First-principles data

[DLPNO-CCSD(T)/CBS//B3LYP-D4 plus ωB97M-V/SMD solvation] reaction SiH2(OH)-SiF3 + H2O (Si-Si cleavage, aqueous, Si cluster model), 3 further explicit waters, in pure water, associative path (remark: this method missed its lab check): overall free-energy barrier ΔG‡ (25 °C, largest climb from the reactants or any earlier minimum) = 68.4 kJ mol⁻¹, lg(k/s⁻¹) per bond from Eyring theory in pure H2O at 25 °C = 0.8
[PBE0-D3(BJ)//ωB97X-D3(BJ)] gas-phase dissociation InMe3(NHMe2) → InMe2(NHMe2) + CH3 (remark: not checked against measurements): bond dissociation energy D_0 = 2.74 eV
[B2GP-PLYP-D3(BJ)//ωB97X-D3(BJ)] gas-phase dissociation IrCp(CO)(N2) → IrCp(CO) + N2 (remark: not checked against measurements; a ground state's spin is unsure): bond dissociation energy D_0 = 1.65 eV
[r2SCAN + T-matrix and Boltzmann transport] wurtzite AlN, Au on the Al site (Au_Al), charge -2, no free-carrier scattering, 1e20 defects/cm³, averaged over directions (remark: this method missed its lab check on dopants that give free carriers; the defect's scattering is probably a little low; may not be converged in the phonon mesh; rough, as an atom is too loosely held to be harmonic): lattice thermal conductivity at 300 K with defect scattering from force-constant changes only = 145 W/m-K
[DFT-r2SCAN] Au (Fm-3m), freestanding 0.44-nm-thick (110)-oriented thin film, 3 atomic layers, 300 K, current along [1-10], by projection on atomic spheres: relative contribution of atomic layer 1 from the top to the ballistic conductance = 32.7 %, relative contribution of atomic layer 2 from the top to the ballistic conductance = 34.5 %
[scalar-relativistic r2SCAN] single gas-phase pair of neutral Ca and Mo atoms, lowest electronic state found, spin-unrestricted: number of spin-up minus spin-down electrons with the atoms 0.3 Å apart = 4, number of spin-up minus spin-down electrons with the atoms 0.35 Å apart = 4, number of spin-up minus spin-down electrons with the atoms 0.4 Å apart = 2, number of spin-up minus spin-down electrons with the atoms 0.45 Å apart = 0.00, number of spin-up minus spin-down electrons with the atoms 0.5 Å apart = 0.00, number of spin-up minus spin-down electrons with the atoms 0.6 Å apart = 0.00
[ωB97M-V/SMD//B3LYP-D4] third intermediate in the aqueous cleavage of the Si-N bond of SiF2-NH in the ring SiF2NH(SiH2NH)2 (a cluster model of silicon nitride) by water, 3 further explicit waters, in pure water, associative path; at this point: adduct: Si-N WBO (bond to leaving group) = 0.40, IAO-derived charge of the silicon center = 1.91 e, charge of the departing N atom in the intrinsic atomic orbital basis = -0.95 e, Wiberg bond index (WBI) for the new Si-O bond = 0.72
[ωB97M-V/SMD//B3LYP-D4] second transition state in the aqueous oxidation of the Si-Si bond of SiH(OH)-SiH2 in the ring SiH(OH)(SiH2)4 (a cluster model of amorphous silicon) by peracetic acid, 3 further explicit waters, etchant at 1 mol/L, multistep oxidation; at this point: Si-O forms, Si-Si breaks and O-O breaks: bond order (Wiberg) of the Si–Si linkage to the departing fragment = 0.78, IAO-derived charge of the silicon center = 0.86 e, charge of the departing Si atom in the intrinsic atomic orbital basis = 0.16 e
[r2SCAN + spin-orbit coupling] pašavaite (Pd3Pb2Te2), r2SCAN structure, axes a < c < b: ballistic conductance per unit area across the (001) plane = 0.158 ×10¹⁵ S/m², ballistic conductance per unit area across the (100) plane = 0.233 ×10¹⁵ S/m², ballistic conductance per unit area across the (010) plane = 0.232 ×10¹⁵ S/m², ballistic conductance per unit area across the (110) plane = 0.238 ×10¹⁵ S/m², ballistic conductance per unit area across the (101) plane = 0.205 ×10¹⁵ S/m², ballistic conductance per unit area across the (011) plane = 0.208 ×10¹⁵ S/m²
[r2SCAN-D4//ωB97X-D3(BJ)] the gas-phase dissociative ionization e⁻ + Mo(C4H6)(CO) → Mo(CO)⁺ + 1,3-C4H6 + 2 e⁻, ligand: butadiene (remark: not checked against measurements): reaction threshold energy from thermochemistry at 0 K = 9.49 eV
[r2SCAN on r2SCAN+rVV10 geometries] bare (100)-oriented silicon surface with asymmetric dimers in a primitive (2×2) pattern, Cl atom (bonded to Si of the surface; one of 2 alike) of reacted GeCl4 (split into Cl2Ge (on Si) and 2 × Cl (on Si)), coverage 0.85 per nm² (remark: other products may be lower): Q_Bader of Cl (ground state) = -0.76 e, atoms-in-molecules (AIM) charge on Cl with the core vacancy present and its charge counted = -0.03 e, change in adsorbate Bader electron population from the ground state to the core-hole state (overestimates electron transfer) = 0.17
[LC-ωPBE-D3(BJ)/SMD//B3LYP-D4] the aqueous cleavage of the Ge-O bond of Ge(OH)3-OH by HF with H3O⁺, 3 further explicit waters, etchant at 1 mol/L, its parts already together, associative path (remark: this method missed its lab check): overall free-energy barrier ΔG‡ (25 °C, largest climb from the reactants or any earlier minimum) = 43.7 kJ mol⁻¹, log10 of the Eyring rate constant per bond (s⁻¹) at 25 °C and 1 M preassociated etchant = 5.1
[PBEsol ΔSCF on r2SCAN+rVV10 geometries] Ir(111) slab with a p(2×2) array of O adatoms in threefold fcc positions (¼ monolayer), As atom (bonded to 3 H, and to Ir of the surface) of intact adsorbed AsH3, coverage 0.98 per nm² (remark: its lab check passed, but had no case like this; its calibration, in a metal, may not carry over): Fermi-referenced As 3d5/2 XPS binding energy calibrated to a single measured peak = 42.42 eV
[ωB97M-V//ωB97X-D3(BJ)] gaseous InMe2(tBu), name: (tert-butyl)dimethylindium: ΔE_relax (cation, neutral geometry → cation geometry) = -1.00 eV
[scalar-relativistic r2SCAN] single gas-phase pair of neutral K and Os atoms, lowest electronic state found, positive if the Os end is positive: net electric dipole at a pair distance of 0.3 Å = 1.37 D, net electric dipole at a pair distance of 0.35 Å = 1.75 D, net electric dipole at a pair distance of 0.4 Å = 1.73 D, net electric dipole at a pair distance of 0.45 Å = 1.35 D, net electric dipole at a pair distance of 0.5 Å = 0.56 D, net electric dipole at a pair distance of 0.6 Å = -0.38 D
[ωB97M-V/SMD//B3LYP-D4 with no outer waters] [TeO2(OH)4]²⁻ dissolved in water, octahedral, singlet: HOMO level = -9.792 eV, E_LUMO (possibly a diffuse state) = 0.399 eV, continuum-model energy of solvation = -958.2 kJ mol⁻¹, dipole moment (origin at the center of mass) = 7.46 D
[transition-state theory on r2SCAN+rVV10 (no better than guessing on published processes)] bare C54-TiSi2(001) versus amorphous SiO2 with 4.1 OH per nm², initial uptake of MoOCl4 with no inhibitor, precursor at 10 Pa (remark: this method missed its lab check on sticking probabilities; first steps on ideal surfaces, not a film's selectivity; one patch of a glass that a learned potential made; the slab has a lower form; this approach missed its lab check on selectivity; uptake on TiSi2(001) may be too high): log10(rate on TiSi2(001) / rate on SiO2) at 250 °C = 1.2, log10(rate on TiSi2(001) / rate on SiO2) at 400 °C = 1.8, log10(rate on TiSi2(001) / rate on SiO2) at 550 °C = 2.3
[DFT-r2SCAN] a-InGaZnO4, O atom (bonded to 1 In, 1 Ga and 2 Zn; 3.47 Å from the defect) at interstitial H (charge -1; as a hydroxyl; nearest metals Zn at 2.5 Å, Zn at 2.6 Å, In at 2.6 Å, In at 2.8 Å and Ga at 2.9 Å) (remark: not checked against measurements; a learned potential made the glass; metals trap two of the electrons, and in HSE06 such forms are almost never as stable as charge +1; includes a lasting rearrangement of the glass; without the cell's charged background, about 0.2 eV higher per unit of positive charge; with the core hole its sign may differ): initial-state O 1s core-level binding energy shift relative to the O average in the defect-free film = 0.13 eV, initial-state O 1s core-level binding energy shift relative to the same atom in the defect-free structure = -0.01 eV
[ωB97M-V//ωB97X-D3(BJ)] gas-phase abstraction Ni(tmeda)Cl2 + H → Ni(CH3N(CH3)CH2CHN(CH3)CH3)Cl2 + H2, tmeda: tetramethylethylenediamine (remark: this method missed its lab check on transition metals' reaction enthalpies; spin-contaminated): ΔH_rxn at 298 K = -56.0 kJ mol⁻¹, reaction Gibbs energy ΔrG at 100 °C and 1 bar = -68.5 kJ mol⁻¹, reaction Gibbs energy ΔrG at 200 °C and 1 bar = -71.6 kJ mol⁻¹, reaction Gibbs energy ΔrG at 300 °C and 1 bar = -74.7 kJ mol⁻¹, reaction Gibbs energy ΔrG at 400 °C and 1 bar = -77.8 kJ mol⁻¹
[ωB97M-V//ωB97X-D3(BJ)] gas-phase dissociation MeNH2 → CH3 + NH2, parent molecule: methylamine (remark: not checked against measurements): bond dissociation energy D_0 = 3.58 eV
[ωB97M(2)//PBE0-D3(BJ)] gas-phase reaction SiHF3 → SiF2 + HF (remark: not checked against measurements): enthalpy of reaction at 298 K = 281.7 kJ mol⁻¹
[r2SCAN on r2SCAN+rVV10 geometries] Mo(110) (clean surface), B atom (bonded to 3 Cl, and to 3 Mo of the surface) of intact adsorbed BCl3, coverage 0.89 per nm² (remark: at best metastable, as a reacted form is lower): Q_Bader of B (ground state) = 1.10 e, atoms-in-molecules (AIM) charge on B with the core vacancy present and its charge counted = 0.00 e, change in adsorbate Bader electron population from the ground state to the core-hole state (overestimates electron transfer) = 0.87
[r2SCAN+rVV10] freestanding ZrO2 membrane with (111) faces and 5 cation layers, derived from the polar oIII polymorph (Pca2_1), polar axis c, with 2 H2O taken up on each face and 1 × (H⁺ taken off on the positive face and H⁺ added on the negative face) per 46 Å² cell (remark: not checked against measurements): mean length of the bonds from OH to its 2 coordinating metal ions at the negative polar termination = 2.21 Å, average Bader charge qB of OH bridging 2 cations on the negatively polarised face = -0.70 e, average cation–H2O bond length for 1-fold coordinated H2O on the negative polar surface = 2.32 Å, mean atoms-in-molecules (AIM) charge of H2O linked to 1 cation on the negatively poled face = 0.02 e
[rev-vdW-DF2//r2SCAN+rVV10] clean TiN(100), bis(ethylcyclopentadienyl)ruthenium adsorbed on a full inhibitor layer of acetic acid (bound by AcOH → C2H3O2* + ½ H2; 5.6 per nm²), 1.78 nm² cell (remark: not checked against measurements): adsorption energy for molecular (undissociated) adsorption, negative if favourable = -0.48 eV